Calculated properties

Crystal & Symmetry & System & Functional & Result \\
\hline
orthorhombic Ni1 Pt3 & Pmmm & - & DFT (PBEsol) & DOS near E$_F$ (about ±0.4 eV) 1.575 states/eV per atom; electron spin polarization in an energy window around E$_F$ -17.86 %; max. atomic spin moment m$_s$ 0.576 μ_B \\
rhombohedral ordered Ta$_{0.25}$Nb$_{1.75}$O$_3$ & R3 & - & r2SCAN meta-GGA & volume per atom 13.7 A^3/atom \\
tetragonal Al1 Ga1 Hf1 & P4/nmm & (001) face, 14.0 Å thick layer & optB88-vdW & DOS near E$_F$ (about ±0.2 eV) 0.583 states/eV per atom \\
ZrCuSi & Pnma & (001) surface, 10.8 Å film & r2SCAN+SOC & DOS near E$_F$ (about ±0.2 eV) 0.605 states/eV per atom \\
orthorhombic C1 Si1 Zr3 & Cmcm & As$_{\mathrm{Si}}$ center, dopant: As, 16.7% & r2SCAN meta-GGA & a 3.505 Å; b-axis lattice constant 11.19 Å; c-axis length 8.805 Å; ⟨d⟩ from the doped site to its 8 NNs 2.846 Å; relative variation of the volume per atom -0.012 % \\
triclinic LiC$_2$HO$_2$ & P$\bar{1}$ & (010) face, 14.1 Å thick layer & r2SCAN+rVV10 & IP 6.61 eV \\
trigonal F3 Y1 & P$\bar{3}$c1 & Ca$_{\mathrm{Y}}$ center, 1 of 6 replaced & MGGAC & total spin magnetic moment of the cell 1 μ_B; max. atomic spin moment m$_s$ 0.094 μ_B \\
orthorhombic RuB$_2$ & - & (100) face, 5.7 Å thick layer & r2SCAN+rVV10 & DOS near E$_F$ (about ±0.2 eV) 0.333 states/eV per atom \\
trigonal Cd4 S3 Se5 Zn4 & P3m1 & - & B3LYP & calculated largest energy gap near the Fermi level 2.028 eV; calculated ε(lowest unoccupied) − ε(highest occupied) 2.028 eV \\
LuVO4 & P2/c & (001) surface, 7.6 Å film & HSE06 hybrid DFT & IP 8.44 eV \\
Bi2Sb4S2Te7 & P3m1 & Cl substituting for Te (site 5 of 7), 1 in 21 & r2SCAN+rVV10 & calculated ε(lowest unoccupied) − ε(highest occupied) 0.000 eV \\
monoclinic Si5 Sn2 & C2/m & (100) face, 16.4 Å layer with hydrogen surface passivation & r2SCAN meta-GGA & E$_{vac}$ − E$_{CBM}$ 4.00 eV \\